We ran MACE-MPA-0 (machine-learned potential) on Sr2P (Fd-3m) and found that its compression modulus is 21 GPa.
When Al₃GaGe₄O₁₄ (P1) is calculated with r²SCAN, the mean separation ⟨d⟩ between gallium and its 5 closest neighbors is 1.917 Å.
We ran HSE06 on Ga₄AlIn₅P₄Sb₆ (Cm) and found that its calculated energy gap is 0.6 eV.
When Sn substituting for Sb (site 2 of 2) in SbS2 (C2/m) (1 in 12) is calculated with GAM, the calculated widest band gap in the vicinity of the Fermi level is 1.130 eV and the calculated ε(lowest unoccupied) − ε(highest occupied) is 0.000 eV.
When the (110) surface plane of Pt₅Ag (P4/mmm) (9.8 Å film) is calculated with LDA, the DOS near E_F (about ±0.2 eV) is 1.540 states/eV per atom.
Experimentally, OsP4 (P21/c) has a band gap of 0.4 eV (r, CdP4 type, powder, 300 to 500 K, thermal gap, twice the resistivity activation energy, resistivity vs temperature). When alpha-osmium tetraphosphide is calculated with HSE06, the calculated widest band gap in the vicinity of the Fermi level is 1.265 eV and the calculated ε(lowest unoccupied) − ε(highest occupied) is 1.265 eV.
We ran PBEsol on Y₃FeAg (P2₁/m) (remark: without LO-TO splitting) and found that its highest phonon wavenumber at q = 0 (without LO–TO splitting) is 313 cm⁻¹.
We ran r²SCAN on the (010) surface plane of Sc₂HfNiCu₂Al₃ (Amm2) (6.0 Å film) and found that its surface formation energy is 1.9 J m-2.